Computed values

## Al_3 cluster on bare TaN(100) with a distorted cubic structure of the substrate, most stable cluster geometry obtained, surface reaction not included
r²SCAN+rVV10 results
remark: this method missed its lab check; the slab's magnetism may be an artefact; a soft, vacancy-free slab, unlike the real crystal
cluster binding energy per atom vs. separated adatoms on the surface (positive = bound): 0.15 eV
energy per atom relative to the bulk metal: 0.21 eV
average energy per atom needed to remove all atoms of the cluster from the surface to vacuum as free atoms: 3.53 eV

## the gas-phase reaction InMe3 + NH3 → InMe2(NH2) + CH4
r²SCAN-D4//PBE0-D3(BJ) results
remark: not checked against measurements
ΔH_rxn at 298 K: -49.5 kJ mol⁻¹

## oxidation of the Ge–Ge bond in the germanium cluster model GeH2(OH)–GeH3 by HO2⁻ in aqueous solution, one-step oxidation, [etchant] = 1 M, 3 extra explicit H2O
ωB97M-V/C-PCM//B3LYP-D4 results
remark: this method missed its lab check; the change with temperature is unreliable; ωB97M-V's barriers for Ge and SiGe are far above those from measured etch rates
log10(k_Eyring/s⁻¹) per bond at 80 °C with 1 mol/L etchant: 1.3

## gas-phase silylation Ru(acac)2(CO)2 + SiH4 → Ru(SiH3)(acac)(CO)2 + Hacac, Hacac: acetylacetone (enol), acac: acetylacetonate
ωB97M-V//ωB97X-D3(BJ) results
remark: not checked against measurements
Δ_rH(298 K): 20.3 kJ mol⁻¹
Δ_rG(100 °C, 1 bar): -2.1 kJ mol⁻¹
Δ_rG(200 °C, 1 bar): -8.6 kJ mol⁻¹
Δ_rG(300 °C, 1 bar): -15.1 kJ mol⁻¹
Δ_rG(400 °C, 1 bar): -21.7 kJ mol⁻¹

## free-standing Hf0.5Zr0.5O2 slab (parent phase: tetragonal P42/nmc, orientation: (101), cation layers: 5), indexed on a 3.6 × 3.6 × 5.2 Å cell, Hf and Zr in alternate planes, with 1 × (3 O replaced by 2 N) on each face per 45 Å² cell
r²SCAN+rVV10 results
remark: not checked against measurements
total energy of the corresponding bulk phase relative to the bulk m-phase (P21/c): 94.9 meV per cation

## S + Ni system (two neutral atoms in free space), lowest-lying state found, taken as positive with the positive pole at Ni
scalar-relativistic r²SCAN results
dipole moment μ at an interatomic distance of 1.8 Å: 3.40 D

## amorphous In-Ga-Zn-O (In:Ga:Zn = 2:1:2), O atom (neighbours Ga at 1.86 Å (which has 4 O), Zn at 2.11 Å (4 O), Zn at 2.30 Å (5 O), In at 2.39 Å (6 O); 2.46 Å from the defect) at interstitial H (charge 0; as H on metal; nearest metals Zn at 1.7 Å, Ga at 2.0 Å, In at 2.9 Å, In at 3.0 Å and Ga at 3.2 Å)
LAK on r²SCAN geometries results
remark: a learned potential made the glass; the structure isn't a minimum in HSE06; this form is never the stable one in HSE06
spin-up minus spin-down s-electron count in the atomic PAW sphere: 0.005 electrons
spin-up minus spin-down p occupancy of the atom's PAW sphere: 0.145 electrons

## aqueous conversion of [Ni(H2P2O7)(H2O)5] (octahedral, triplet, ligand bound by 1 phosphoryl O, protonated at phosphoryl O ×2) to [Ni(H2P2O7)(H2O)4] (octahedral, triplet, ligand bound by 2 phosphoryl O, protonated at phosphoryl O ×2), balanced by liquid water; ligand, in any protonation state: pyrophosphate
ωB97M-V/SMD//B3LYP-D4 with 12 explicit outer waters and a learned potential's vibrations results
remark: not checked against measurements; unsure by about 10 kJ/mol
standard Gibbs free energy change at 25 °C: 7.0 kJ mol⁻¹

## amorphous Si3N4 surface with 4.3 NH2 nm⁻² and 4.3 NH nm⁻², reaction Mo(PhEt)2 → Mo(PhEt)* + PhEt (Mo(PhEt)2 = bis(ethylbenzene)molybdenum) at a full inhibitor layer of acetylacetone (enol) (bound by Hacac + NH2* → C5H7O2* + NH3; 3.4 per nm²), 1.16 nm² surface unit cell, gas-phase pressure of 10 Pa
transition-state theory on r²SCAN+rVV10 results
remark: not checked against measurements; from a constrained structure, not a true saddle; its edge-sharing tetrahedra may be unusually reactive; one patch of a glass that a learned potential made; the slab has a lower form; with estimated vibrations
log₁₀ of the Arrhenius prefactor for the surface reaction starting from the adsorbed state, in s⁻¹, at 250 °C: 11.1
log10 of the first-order rate constant for reaction of the adsorbed species, in s⁻¹, at 250 °C: -66.8

## elementary step Ni(C2H5)Cl* → NiCl* + C2H5* on NiAl(110) with mixed Al/Ni termination
harmonic transition-state theory on optB88-vdW//rev-vdW-DF2 results
remark: the same calculation in rev-vdW-DF2 missed its lab check on barriers
log10(k_1/s⁻¹), forward step, T = 200 °C: 6.0
log10(k_1/s⁻¹), forward step, T = 300 °C: 7.0
log10(k_1/s⁻¹), forward step, T = 400 °C: 7.8
log10 of the reverse rate constant in s⁻¹ at 300 °C, per site at unit coverages: 10.4

## La-substituted wurtzite GaN (16.7% cation-site substitution), (0001) film, in-plane biaxial strain -3%, a single quasi-random Ga40La8N48 configuration
r²SCAN+rVV10 results
remark: not checked against measurements
lattice constant a: 3.214 Å
unit-cell dimension along the c axis: 5.450 Å

## h-BN in P63/mmc, interstitial Ta
HSE06 results
remark: a lower state may be missing; spin-orbit coupling matters here, and is left out; less sure for a partly filled d or f shell; the host's gap may be too narrow; this method missed its lab check
ε(+2/+1) − E_v: 1.99 eV
E_c − ε(+2/+1): 3.52 eV
ε(+1/0) − E_v: 2.99 eV
E_c − ε(+1/0): 2.53 eV
ε(0/-1) − E_v: 4.66 eV
E_c − ε(0/-1): 0.85 eV

## hydrogenated amorphous carbon (a-C:H, 36 at.% H, C96H54 cell), reaction C=C + H2O → C(OH)-CH of one molecule with one C=C bond, at one 1.35 Å bond picked for a low transition state, with the attacked C bonded to 3 C, and the double bond's other C to 3 C at angles of 109° and 115° to the bond, at the transition state
r²SCAN+rVV10 results
remark: the glass is a bond-switching model
imaginary wavenumber ν̃‡ with the spectator glass atoms fixed: 430 1/cm
distance from the attacked C to the double bond's other C: 1.46 Å
distance between the attacked C and the O of the molecule: 2.75 Å
distance between the O of the molecule and the transferred H: 1.88 Å
distance from the double bond's other C to the transferred H: 1.13 Å

## Sn on Ga's site near the interface of amorphous HfO2 on amorphous InGa3Zn2O8, 1.4 Å into the amorphous InGa3Zn2O8 from interface 1
r2SCAN results
remark: one site in one model; shallow levels aren't counted; includes a wider rearrangement of the stack
lowest-formation-energy charge state across the whole amorphous InGa3Zn2O8 band gap: 1 e

## dissociative electron ionisation of an isolated WF3 molecule giving neutral WF2, F⁺ and 2 outgoing electrons
PBE0-D3(BJ)//ωB97X-D3(BJ) results
remark: not checked against measurements; a ground state's spin is unsure
reaction threshold energy from thermochemistry at 0 K: 22.85 eV

## indium gallium zinc oxide (InGaZnO4) in P2/m, #10, substitutional phosphorus impurity at the oxygen site, ordered-cation cell, O site, neighbours 2 Ga + 2 Zn, d_avg = 2.03 Å, M = 0 μB (q = +1), M = 1 μB (q = 0), metastable at q = +1
DD-r²SCAN results
remark: one charge is never the lowest (negative U); such values missed their lab check
reorganisation energy λ for q = +1, starting at the q = 0 equilibrium geometry: 1.50 eV

## Si40C44H60 model of a-SiC:H at 42 at% H, one triplet O2 molecule, at rest in the lowest-energy site of one cell, centered 2.45 Å from the nearest atom of the pristine glass, shortest contact O–H 2.41 Å
r²SCAN+rVV10 results
remark: the glass is a bond-switching model; the search can miss sites where the gas takes an electron or reacts
Bader charge q_mol of the molecule: -0.04 e
spin moment on the molecule normalized to the free-molecule value: 0.99
length of the intramolecular bond (r_intra): 1.226 Å
greatest distance moved by any atom of the glass: 0.10 Å
glass-network distortion energy ΔE_dist: 0.01 eV

## wurtzite aluminium nitride, native nitrogen interstitial, charge -2, spin 1/2, about Cs symmetry, nucleus: N with 4 Al at 1.75 to 1.97 Å, with the most spin
PBEsol on HSE06 geometries results
remark: this charge is never the stable one
¹⁴N Fermi contact hyperfine constant: 37.6 MHz
axial part b of the ¹⁴N hyperfine interaction (A∥ = a_iso + 2b): 21.7 MHz
¹⁴N nuclear quadrupole coupling constant: 2.05 MHz
Voronoi atomic spin population ρ: 0.402 electrons

## orthorhombic (Pca2_1) Hf0.5Zr0.5O2(001) ferroelectric capacitor with W(110) electrodes at zero bias, 8 cation planes thick, ordered alloy, bcc W strained to fit the film, abrupt single-domain model, polarization counted from cubic fluorite, with 1/6 O added for each outermost cation at its top interface, polarized toward the top interface, planes counted from the interface that the polarization points away from
r²SCAN+rVV10 results
remark: not checked against measurements
electronic density of states D(E_F) in cation layer 7: 0.0076 per eV per cation
electronic density of states D(E_F) in cation layer 8: 0.18 per eV per cation

## F atom loss from gaseous GaF(NH2) to form Ga(NH2)
CCSD(T)//ωB97X-D3(BJ) results
remark: not checked against measurements
dissociation energy at 0 K: 3.50 eV

## amorphous In-Ga-Zn oxide (In:Ga:Zn = 4:2:3), In atom (neighbours O at 2.14, 2.15, 2.18 and 2.21 Å; nearest metal In at 3.09 Å; 1.96 Å from the defect) with the most spin in its sphere at an O vacancy (charge +1; the missing O was bonded to 2 In and 1 Zn; nearest metals In at 2.0 Å, Zn at 2.1 Å, In at 2.2 Å, Ga at 3.5 Å and In at 3.5 Å)
HSE06 on r²SCAN geometries results
remark: a learned potential made the glass; it may ionize in a larger cell; this form is never the stable one in HSE06
spin-up minus spin-down s-electron count in the atomic PAW sphere: 0.122 electrons
spin-up minus spin-down p occupancy of the atom's PAW sphere: 0.049 electrons
n_d↑ − n_d↓ in the atom's PAW sphere: 0.007 electrons

## monoclinic hafnium(IV) oxide, substitutional boron impurity at the hafnium site, charge 0, spin 1/2, about C1 symmetry, nucleus: O with 3 Hf at 2.11 to 2.23 Å and 1 O at 2.19 Å, with the most spin
HSE06 results
site-projected net spin of p character (PAW sphere): 0.554 electrons

## cubic diamond (carbon), substitutional lithium
HSE06 results
shortest Li–C bond length, q = +1: 1.72 Å
magnitude of the Li displacement from its lattice site for defect charge +1: 0.47 Å
shortest Li–C bond length, q = 0: 1.75 Å
magnitude of the Li displacement from its lattice site for defect charge 0: 0.10 Å
shortest Li–C bond length, q = -1: 1.68 Å
magnitude of the Li displacement from its lattice site for defect charge -1: 0.14 Å

## wurtzite GaN co-doped with Mg (4.17% of cation sites) and Si (4.17% of cation sites), stress-free, one Ga44Mg2Si2N48 SQS, homogeneous ferroelectric reversal along the path through the layered-hexagonal nonpolar reference
HSE06 on r²SCAN+rVV10 geometries results
remark: not checked against measurements
barrier height for polarization switching: 476.5 meV per formula unit

## wurtzite GaN with In on 50% of the cation sites, stress-free, one quasi-random Ga24In24N48 cell, uniform polarization reversal through the layered hexagonal structure
r2SCAN results
remark: not checked against measurements
barrier height for polarization switching: 379.9 meV per formula unit
total energy change on polarization reversal with the dopant configuration frozen: 0.8 meV per formula unit
P_sp (half the switching charge along c): 118.2 μC/cm²

## cyclo[CCHCHCHCH] adsorbed on Si-terminated C54-TiSi2(111)
rev-vdW-DF2 results
remark: this method missed its lab check; the surface itself rearranges
ΔE_f [CH4(g)/H2(g) reference]: 5.61 eV

## glassy In2O3, In atom (bonded to 6 O; 3.82 Å from the defect) at interstitial H (charge +1; as a hydroxyl; nearest metals In at 2.5 Å, In at 2.6 Å, In at 2.9 Å, In at 3.1 Å and In at 3.3 Å)
HSE06 on r²SCAN geometries results
remark: such values missed their lab check, which had only other elements; a learned potential made the glass; the structure isn't a minimum in HSE06
QCC C_Q for In-115: -192 MHz

## dissociation of gas-phase FeCl(CO)⁺ into Fe(CO)⁺ and Cl
ωB97M-V//ωB97X-D3(BJ) results
remark: not checked against measurements
reaction energy for dissociation at 0 K: 3.27 eV

## clean (111) surface of copper, reaction C4H10N* + H2 → BuNH2 + H* at a full inhibitor layer of butylamine (bound by BuNH2 → C4H10N* + ½ H2; 6.1 per nm²), 1.48 nm² surface unit cell, gas-phase pressure of 10 Pa
transition-state theory on r²SCAN+rVV10 results
remark: this method missed its lab check on layers' densities and losses; a higher saddle may lie on the way; an unconfirmed saddle; the saddle may be that of another motion; with estimated vibrations
log10(k_rev/s⁻¹) at 250 °C: 1.0
log10 of the reaction probability at 250 °C: -9.3

## reaction Ru(dmbd)(CO)* → Ru(dmbd)* + CO* on Al-terminated RuAl(100), dmbd: 2,3-dimethylbutadiene
RPBE//rev-vdW-DF2 results
remark: this method puts whole depositions too far uphill
reaction energy relative to isolated adsorbed species, without coadsorbate interactions: 1.46 eV

## polar orthorhombic (Pca21) ZrO2, film orientation (001), biaxial strain +2%, domain state: single, tensor axes: 1 = long axis, 3 = P direction from the fluorite reference
LDA results
remark: not checked against measurements
clamped-film piezoelectric coefficient d33,f along the film normal: -6.95 pm/V

## clean (010)-oriented NiSi surface (Pnma convention, b shorter than a and c), O atom (bonded to 2 Si of the surface) of reacted NO (split into N (on Ni and Si) and O (on Si)), coverage = 0.89/nm2
r²SCAN+rVV10 results
remark: the thin slab distorts; the surface is metastable, as it has a lower form; other products may be lower
minimum adsorbate–substrate bond length d(O–Si): 1.69 Å
d_max(O–Si) to the surface: 1.70 Å
vertical offset Δz from the highest non-H atom of the pre-adsorption surface: 1.2 Å